LAK on r²SCAN geometries gives an O atom (bonded to 2 Ga and 1 Zn; 2.78 Å from the defect) at an O vacancy holding two H (charge 0; as two H on metals; the missing O was bonded to 2 Ga and 1 Zn; nearest metals Ga at 2.0 Å, Zn at 2.0 Å, Ga at 2.3 Å, Ga at 3.2 Å and Ga at 3.2 Å) in amorphous GaZnO_x (Ga/Zn = 2/1) (remark: such values missed their lab check; a learned potential made the glass) a ¹⁷O NMR quadrupolar coupling parameter C_Q of 4.36 MHz.
HSE06 ΔSCF predicts that a Hf atom (bonded to 5 O at 1.89 to 2.19 Å; 2.8 Å into the amorphous HfO2 from the SiO2/HfO2 interface nearest the channel's lower face) in a stack of HfO2/SiO2/Si0.75Ge0.25(001) (channel strained to Si) (remark: atoms' shifts narrowly missed their lab check; one small model of the interface; the alloy is an ordered stand-in; a final state kept from drawing electrons into an empty level; the frozen core made Hf's shifts 21% too large in test molecules) has a hafnium 4f binding energy minus its average over the interior of the amorphous HfO2 layer of -0.06 eV.
harmonic transition-state theory on r²SCAN+rVV10//rev-vdW-DF2 gives the reaction AlH3(N(CH3)3)* → AlH2(N(CH3)3)* + H* on Al-terminated θ-CuAl2(001) precovered with 6.2 I per nm² (slab cell with a surface area of 1.46 nm²) (remark: the same calculation in rev-vdW-DF2 missed its lab check on clean surfaces' barriers; the layer rearranges into a higher form than its reference, and a lower one may exist; may be too fast, as any rise to the separated fragments isn't counted) a decadic logarithm of the forward rate coefficient in s⁻¹ at 200 °C of 4.8, a decadic logarithm of the forward rate coefficient in s⁻¹ at 300 °C of 6.2 and a decadic logarithm of the forward rate coefficient in s⁻¹ at 400 °C of 7.2.
ωB97M-V/SMD//B3LYP-D4 with 12 explicit outer waters predicts that [Ru(C3H2O4)2(H2O)2]⁻ = [Ru(C3H2O4)2(OH)(H2O)]²⁻ + H⁺ (aqueous) (ligand, in any protonation state: malonate) (remark: this method missed its lab check; the method's mean absolute error on like measurements is 1.6 log units) has a pKa (25 °C) of 7.3 and a ΔrG⦵(25 °C) of 41.9 kJ/mol.
RPBE//rev-vdW-DF2 gives the surface reaction SiH3Cl(ads) → SiH2Cl(ads) + H(ads) on ScSi(010) with mixed Sc/Si termination (c < a < b) (remark: not checked against measurements) a reaction energy with each species adsorbed separately of -0.47 eV.
one-shot HSE06 on r²SCAN+rVV10 orbitals and geometries predicts that a free-standing (101) film of 6 cation layers cut from tetragonal (P42/nmc) Hf0.5Zr0.5O2 (indexed on a 3.6 × 3.6 × 5.2 Å cell, Hf and Zr in alternate planes, bare, doped with 1 N for O and 1 F for O per 45 Å² cell, dopants in the second cation layer) (remark: not checked against measurements; the doped film is only metastable; the k-mesh can miss a band edge) has a depth of the valence band maximum below the vacuum level of the face near the dopants of 7.06 eV, an E_vac − E_VBM at the far surface of 7.90 eV, an EA (surface nearest the dopants) of 1.95 eV, a surface electron affinity on the side of the slab furthest from the dopant atoms of 2.79 eV and a calculated band-gap energy (counting any surface states) of 5.11 eV.
HSE06 predicts that the (N_Se)_2 complex on adjacent sites across the thickness of a free-standing 2H-MoSe2 single layer (remark: not checked against measurements) has an E_bind (neutral defects, positive means attraction) of 0.55 eV.
RPBE on rescaled r²SCAN geometries predicts that a freestanding 0.72-nm-thick (100)-oriented thin film of cubic Nb3Al [Pm-3n, no. 223] (5-layer slab, Al/Nb-terminated on both sides) (remark: this method missed its lab check on elements' work functions) has a workfunction ϕ of 4.05 eV.
r²SCAN gives a freestanding [110]-oriented nanowire, 1.33 nm in diameter, of tetragonal Al3Ti [I4/mmm, no. 139] (D022, Al36Ti12 per repeat unit, i.e. 48 atoms) (remark: this method missed its lab check on elements' work functions; magnetic here, unlike the bulk, perhaps spuriously) a workfunction ϕ of 4.10 eV.
r²SCAN gives Si3Ge (P-4m2) with Be on 2.08% of the Si sites (7.5×10²⁰ cm⁻³) (ordered alloy, periodic array of neutral dopants, site beside 2 Si and 2 Ge, at the undoped r2SCAN lattice, site symmetry mm2) (remark: not checked against measurements; another form is close in energy, and other methods may prefer it) a ⟨dNN⟩ around Be of 2.251 angstrom, a shortest nearest-neighbour bond length at the beryllium atom of 2.238 angstrom, a maximum nearest-neighbour distance of Be of 2.264 angstrom, a displacement of the Be atom from its ideal lattice site of 0.02 angstrom, an average distance from the original host atom to its nearest neighbors before substitution of 2.379 angstrom and an average relative change in lattice parameter for an unconstrained cell of -0.179 %.
HSE06 gives Al-site Be in alpha-Al2O3 (charge +2, spin 3/2, about C3 symmetry, nucleus: O with 3 Al at 1.89 to 2.00 Å, with the most spin, mean of 3 alike) a p-orbital spin population in the atom's PAW sphere of 0.643 electrons.
r²SCAN ΔSCF on r²SCAN+rVV10 geometries predicts that a surface O atom (bonded to 2 Hf, and to Al of the adsorbate; 0.1 Å above the adsorbate-free surface's top heavy atom; O-Hf 1.98 to 2.39 Å, O-adsorbate Al 1.79 Å) beside reacted AlEt3 (split into C4H10Al (on Hf and O) and C2H5 (on Hf)) on bare monoclinic HfO2(001) (coverage 0.95 per nm²) (remark: its lab check passed, but had no case like this; the surface is metastable, as it has a lower form; other products may be lower) has an EB(O 1s) (adsorbate-free surface E_vac = 0, calibrated to one experimental line) of 535.57 eV, an O 1s core-level shift with respect to the substrate line of -0.48 eV, an O 1s XPS shift due to initial-state effects, measured from the substrate's own peak of -0.76 eV and a relaxation contribution to the O 1s chemical shift with respect to the substrate peak of 0.28 eV.
optB88-vdW//rev-vdW-DF2 predicts that the reaction Ir(cyclo[C(CH2)CHCHCHCH])* → Ir* + cyclo[C(CH2)CHCHCHCH]* on Ir(211) precovered with 3.7 O per nm² (1.09 nm² cell) (remark: this method puts whole depositions too far uphill) has a reaction energy with each species adsorbed separately of 0.50 eV.
HISS gives oxygen vacancy in 10:1:1 amorphous In-Ga-Zn oxide (In:Ga:Zn cation ratio) (177-atom cell, configuration 1, Fermi energy at the conduction band edge, ½O2 reference) (remark: a learned potential made the glass; not checked against measurements) a formation energy of the energetically most favourable site, charge +2 of 2.27 eV.
rev-vdW-DF2 gives adsorbed SiH3Cl on iPr-amd-precovered (1.3 nm⁻²) Co/Si-terminated CoSi(100) (1.56 nm² cell, iPr-amd: N,N'-diisopropylacetamidinate) (remark: this method missed its lab check on clean surfaces; it may split as it lands) an adsorption energy (negative values indicate binding) of -1.68 eV.
DD-r²SCAN predicts that O-site N in cubic Y2O3 [Ia-3, no. 206] (M_tot = 1 μ_B at q = 0, M_tot = 0 μ_B at q = -1) has a configuration coordinate displacement ΔQ for the 0/-1 transition of 2.21 amu^½ Å and a ΔR_max between charge states 0 and -1 of 0.12 angstrom.